First-principles data

| Crystal | Case | Theory | Remark | Hf 4f7/2 binding energy shift relative to the substrate peak [eV] |
|---|---|---|---|---|
| hydroxylated (-111) face of monoclinic-phase HfO2 bearing 2.3 terminal and 2.3 bridging OH groups per square nanometer | surface Hf atom (bonded to 7 O and H; 2.0 Å below the adsorbate-free surface's top heavy atom) beside intact adsorbed trisilylamine, at a coverage of 0.76/nm² | PBEsol ΔSCF on r2SCAN+rVV10 geometries | its lab check passed, but had no case like this; less sure for a transition metal in a compound | 0.16 |